Computed values

tetragonal Ti3AuAl2 [No. 123]
functional: WC
density of states within about 0.4 eV of the Fermi energy: 0.918 states/eV per atom

tetragonal TiNi2Si2 [No. 139], Al-on-Si substitution, 25% Al
functional: GGA-PBEsol
density of states within about 0.4 eV of the Fermi energy: 0.739 states/eV per atom

monoclinic Ba4Mo2SO7 [No. 12]
functional: HSE
remark: doubtful: a missing or small moment may come from starting with too little spin, or none
density of states within about 0.4 eV of the Fermi energy: 0.285 states/eV per atom

orthorhombic Hf3Se [No. 63], Sn-on-Hf substitution (15-fold site), 1 in 18
functional: GGA-PBEsol
density of states within about 0.4 eV of the Fermi energy: 0.671 states/eV per atom